When cubic Mg3ZnO4 (Pm-3m) is calculated with r²SCAN, of the electrons alone, the refractive index n is 1.853 and the birefringence δ is 0.000.
When rhombohedral ScGaO3 (R3m) is calculated with r²SCAN, of the electrons alone, at long wavelengths, the refractive index n is 2.035 and the birefringence δ is 0.060.
When cubic BAsO4 (P-43n) is calculated with r²SCAN, of the electrons alone, at long wavelengths, the refractive index n is 1.563 and the birefringence δ is 0.000. Measurements on BAsO4 (tetragonal, I-4) find a refractive index of 1.68 (at 589 nm).
We ran r²SCAN, of the electrons alone, at long wavelengths on γ-MgH2 and found that its refractive index n is 1.927 and its birefringence δ is 0.020. Experiment gives MgH2 (P42/mnm) a refractive index of 1.96 (at 589 nm, greatest principal value).
We ran r²SCAN, of the electrons alone, at long wavelengths on rhombohedral Sc2Se3 (R-3) and found that its refractive index n is 2.930 and its birefringence δ is 0.066.
When zuktamrurite (FeP2) is calculated with PBEsol, of the electrons alone, at long wavelengths, the refractive index n is 4.694 and the birefringence δ is 0.729.
When tetragonal NaBi2O2Cl3 (I4/mmm) is calculated with r²SCAN, of the electrons alone, at long wavelengths, the refractive index n is 2.099 and the birefringence δ is 0.316.
We ran r²SCAN, of the electrons alone on rhombohedral LiSnP (R3m) and found that its refractive index n is 2.918 and its birefringence δ is 0.694.
We ran r²SCAN, of the electrons alone, at long wavelengths on tetragonal BaScO2F (P4/mmm) and found that its refractive index n is 1.966 and its birefringence δ is 0.117.
We ran r²SCAN, of the electrons alone, at long wavelengths on PbCeV2O8 (I-4m2) and found that its refractive index n is 2.506 and its birefringence δ is 0.207.
We ran r²SCAN, of the electrons alone on NaAlP2S6 (Fdd2) and found that its refractive index n is 2.060 and its birefringence δ is 0.310.
We ran r²SCAN, of the electrons alone, at long wavelengths on tetragonal BiAlO3 (P4mm) and found that its refractive index n is 2.287 and its birefringence δ is 0.309.
When alpha-GaPO4 (P3121) is calculated with r²SCAN, of the electrons alone, at long wavelengths, the refractive index n is 1.613 and the birefringence δ is 0.018. Experiment gives it a refractive index of 1.603 (quartz type, at 589 nm).
We ran r²SCAN, of the electrons alone, at long wavelengths on M′-NdTaO4 and found that its refractive index n is 2.078 and its birefringence δ is 0.112.
When orthorhombic BrF3 (P212121) is calculated with r²SCAN, of the electrons alone, at long wavelengths, the refractive index n is 1.694 and the birefringence δ is 0.341.
When rhombohedral LaMoN3 (R3c) is calculated with r²SCAN, of the electrons alone, at long wavelengths, the refractive index n is 3.440 and the birefringence δ is 0.600.
When tetragonal BaC4O4 (I41/a) is calculated with r²SCAN, of the electrons alone, at long wavelengths, the refractive index n is 1.788 and the birefringence δ is 0.364.
When Hf3H2F10 (P-1) is calculated with r²SCAN, of the electrons alone, at long wavelengths, the refractive index n is 1.734 and the birefringence δ is 0.220.
We ran PBEsol, of the electrons alone, at long wavelengths on Rh2O3(II)-type Al2O3 and found that its refractive index n is 1.855 and its birefringence δ is 0.003. Experiment gives Al2O3 (corundum, R-3c) a size of the birefringence of 0.008 (single crystal, visible). Experiment gives Al2O3 (α (corundum), R-3c) a refractive index of 1.765 (at 589 nm, single value).
We ran r²SCAN, of the electrons alone, at long wavelengths on monoclinic Ca(IO3)2 (P21) and found that its refractive index n is 1.804 and its birefringence δ is 0.169. Experimentally, Ca(IO3)2 (lautarite, P21/c) has a refractive index of 1.84 (at 589 nm).
When tetragonal Ta2O5 (I-4) is calculated with r²SCAN, of the electrons alone, at long wavelengths, the refractive index n is 2.149 and the birefringence δ is 0.057. In experiments on Ta2O5 (phase not stated), the refractive index is 2.24 (single crystal, at 514.5 nm).
We ran r²SCAN, of the electrons alone, at long wavelengths on orthorhombic PbLuCuSe2S (Cmcm) and found that its refractive index n is 3.204 and its birefringence δ is 0.068.
When tetragonal Rb2KScF6 is calculated with r²SCAN, of the electrons alone, at long wavelengths, the refractive index n is 1.436 and the birefringence δ is 0.006.
When monoclinic NaLi3(BF4)4 (P2/m) is calculated with PBEsol, of the electrons alone, at long wavelengths, the refractive index n is 1.351 and the birefringence δ is 0.002.
When layered perovskite LiLaTiO4 is calculated with r²SCAN, of the electrons alone, the refractive index n is 2.139 and the birefringence δ is 0.079.
When orthorhombic NaAgBr2 (Pmmn) is calculated with r²SCAN, of the electrons alone, at long wavelengths, the refractive index n is 1.783 and the birefringence δ is 0.118.
When monoclinic Hf(CN2)2 (C2/c) is calculated with r²SCAN, of the electrons alone, at long wavelengths, the refractive index n is 2.010 and the birefringence δ is 0.711.
We ran HSE06, of the electrons alone, at long wavelengths on KNaB2O4 (C2) and found that its refractive index n is 1.500 and its birefringence δ is 0.100.
We ran r²SCAN, of the electrons alone, at long wavelengths on monoclinic Na2Dy3O(BO3)3 (Cm) and found that its refractive index n is 1.752 and its birefringence δ is 0.063.
When orthorhombic Sc2Cr3O12 (Pbcn) is calculated with r²SCAN, of the electrons alone, at long wavelengths, the refractive index n is 1.904 and the birefringence δ is 0.047.
When monoclinic YBiSb2O8 (C2) is calculated with r²SCAN, of the electrons alone, at long wavelengths, the refractive index n is 2.133 and the birefringence δ is 0.055.
When Na2WS4 (I-42m) is calculated with r²SCAN, of the electrons alone, at long wavelengths, the refractive index n is 2.029 and the birefringence δ is 0.017.